the reaction Ru(dmbd)(CO)2* → Ru(CO)2* + dmbd* on Ru(10-15) (dmbd: 2,3-dimethylbutadiene) was studied in rev-vdW-DF2, where its Ru-C bond length in the transition state (breaking bond) equals 3.81 Å, its absolute value of the transition-state imaginary frequency, frozen slab equals 41 1/cm, its net QTAIM charge on the adsorbate in the transition state equals -1.37 e and its ZPE(TS) − ZPE(reactant state) equals -0.02 eV.
Within scalar-relativistic r2SCAN, the phosphorus–titanium neutral-atom pair in isolation (lowest-lying state found, central collision (b = 0), energy in the centre-of-mass frame) (remark: not checked against measurements; r2SCAN's free Ti atom has a configuration that isn't the lowest in CCSD(T)) is found to have a closest-approach distance at 1 eV of 1.642 Å, a closest-approach distance at 3 eV of 1.569 Å, a closest-approach distance at 10 eV of 1.401 Å, a closest-approach distance at 30 eV of 1.179 Å and a closest-approach distance at 100 eV of 0.926 Å.
the reaction IrF* → Ir* + F* on Ir(211) precovered with 7.3 CO per nm² (A = 1.09 nm²) was studied in harmonic transition-state theory on RPBE//rev-vdW-DF2 (remark: the layer rearranges into a lower form than its reference; the layer has a lower arrangement that the search missed), where its log10 of the reverse rate coefficient in s⁻¹ per surface site at 300 °C, for unit coverages of the reacting species equals 10.6.
An O atom (bonded to 1 Ga and 2 Zn; 3.43 Å from the defect) at an O vacancy (charge 0; the missing O was bonded to 2 In and 1 Zn; nearest metals In at 1.8 Å, Zn at 2.1 Å, In at 2.5 Å, Ga at 3.1 Å and Ga at 3.6 Å) in amorphous InGaZnO4 of low density (5.24 g/cm³) was studied in HSE06 on r2SCAN geometries (remark: such values missed their lab check; a learned potential made the glass), where its ¹⁷O quadrupolar coupling constant C_Q equals 4.77 MHz.
the elementary step SiHCH₃* → SiCH₃* + H* on Si-terminated MoSi₂(101̄1) (hexagonal phase) was studied in harmonic transition-state theory on optB88-vdW//rev-vdW-DF2 (remark: the same calculation in rev-vdW-DF2 missed its lab check on barriers; no saddle was found on the path), where its log10(k1/s⁻¹), forward step, T = 200 °C equals 12.9, its log10(k1/s⁻¹), forward step, T = 300 °C equals 13.1, its log10(k1/s⁻¹), forward step, T = 400 °C equals 13.1 and its log10 of the reverse rate coefficient in s⁻¹ per surface site at 300 °C, for unit coverages of the reacting species equals 8.7.
Within ωB97M-V//ωB97X-D3(BJ), loss of Cl⁺ from gas-phase CHCl₂Br⁺ leaving neutral CHClBr (remark: not checked against measurements) is found to have a D(0 K) of 5.65 eV.
Within RPBE//rev-vdW-DF2, the reaction Ti(CH3CH(CH3)O)(NH3)* → Ti(CH3CH(CH3)O)* + NH3* on N/Ti-terminated TiN(100) (remark: this method puts whole depositions too far uphill) is found to have a reaction energy at infinite separation of the adsorbed species of 0.37 eV.
an adlayer of cod on Al-terminated θ-CuAl2(001) (1.46 nm² cell, cod: 1,5-cyclooctadiene) was studied in rev-vdW-DF2 (remark: a forced packing, past saturation), where its work function Φ at 3.4 nm⁻² equals 3.84 eV, its layer-averaged Bader charge of the adsorbates at a surface density of 3.4 nm⁻² equals -1.08 e, its work function Φ at 5.5 nm⁻² equals 3.31 eV and its layer-averaged Bader charge of the adsorbates at a surface density of 5.5 nm⁻² equals -1.54 e.
Within RPBE, chlorine at the coincidence-lattice interface of rhodium (111) with the (0001) face of β-phase Si₃N₄ (solute coverage 1 atom per 1.56 nm², 25:3 coincidence cell, 30° rotation, Si₃N₄ strained 2% and 2%) (remark: not checked against measurements; an idealized interface, with no sites tried inside the Si3N4) is found to have a segregation energy at the most stable site, relative to a substitutional site in bulk Rh (negative = favorable segregation) of -2.10 eV.
Within r2SCAN-D4/SMD//B3LYP-D4, the aqueous oxidation of the Si-Si bond of Si(SiH3)(OH)2-SiH3 (a cluster model of silicon) by H2O2 with H3O⁺ (extra explicit H2O: 3, etchant: 1 M and preassociated, oxidation: multistep) (remark: this method missed its lab check) is found to have an overall free-energy barrier ΔG‡ (25 °C, largest climb from the reactants or any earlier minimum) of 50.7 kJ mol⁻¹ and a lg(k/s⁻¹) per bond from Eyring theory at 25 °C and c(preassociated etchant) = 1 mol/L of 3.9.
Within RPBE-D3//r2SCAN+rVV10, BH₃(ads) on bare monoclinic-phase HfO₂(1̄11) (adsorbed without dissociation, 0.76/nm²) (remark: not checked against measurements) is found to have an Ead referenced to 0.5 B₂H₆ of -0.99 eV.
The reaction [C5H6N]* + Ru(tmm)(CO)3 → [C5H6N]Ru(tmm)(CO)2* + CO (Ru(tmm)(CO)3 = tricarbonyl(trimethylenemethane)ruthenium) at a full inhibitor layer of pyridine (bound by pyridine + H* → C5H6N*; 1.4 per nm²) on amorphous TiO₂ with 4.1×10¹⁴ OH/cm² (supercell area of 1.46 nm²) was studied in optB88-vdW//r2SCAN+rVV10 (remark: not checked against measurements; from a constrained structure, not a true saddle; one patch of a glass that a learned potential made; the reference layer relaxed to a lower form), where its energy of the transition state with respect to the separated reactants equals 1.58 eV and its activation barrier from the adsorbed state equals 2.44 eV.
Within optB88-vdW//r2SCAN+rVV10, the reaction Ge-H* + SiH3Cl → Ge-SiH3* + HCl on Ge(100)-(2×1), with one H on each dimer atom (1.28 nm² cell) (remark: r2SCAN+rVV10 missed its lab check on barriers) is found to have an activation barrier from the adsorbed state of 1.56 eV and an energy of the transition state with respect to the separated reactants of 1.23 eV.
Aluminum occupying the carbon site at a single Shockley fault with (4,2) stacking on the (0001) plane of SiC (P6₃mc) (6H polytype, Zhdanov notation read towards the Si face, charge state -1) was studied in r2SCAN (remark: not checked against measurements), where its dopant segregation energy at the site closest to the fault plane, taken from the side of the polar fault with the lower dopant energy, negative values meaning segregation is favored equals -0.049 eV.
Within r2SCAN, Ru_i in amorphous Ti₄₂Si₈N₅₀ (seeded in the largest open-volume sites and relaxed, site-averaged) (remark: not checked against measurements; a learned potential made the glass) is found to have a dissolution energy relative to bulk Ru of 0.71 eV.
Within rev-vdW-DF2, Mo(NH₃)(CO)₂_ads → Mo(NH₃)(CO)_ads + CO_ads on Mo₂N(001) (β phase, Mo/N surface termination) (remark: this method puts whole depositions too far uphill; the surface itself rearranges) is found to have a reaction energy at infinite separation of the adsorbed species of 0.82 eV.